| compound | space group | case | functional | mean distance to the closest neighbouring atom [Å] | slab thickness between the outermost nuclei [Å] | minimum nearest-neighbour distance [Å] |
|---|---|---|---|---|---|---|
| CaCd₂Cu₉(100) surface | P4/mbm | film 8.3 angstroms in thickness | r2SCAN | 2.528 | 7.007 | 2.385 |
| AlCY(110) surface | Cmcm | film 9.7 angstroms in thickness | r2SCAN | 2.127 | 8.795 | 1.959 |